Sr<sub>2</sub>NiCu in P6<sub>3</sub>/mmc, No. 194
functional: hybrid DFT (HSE06)
DOS within ~0.2 eV of E<sub>F</sub>: 0.601 states/eV per atom

Y3AlSe2, (001) film, about 13 Å thick (on the ordered crystal's own axes)
functional: DFT (PBEsol)
DOS within ~0.2 eV of E<sub>F</sub>: 0.240 states/eV per atom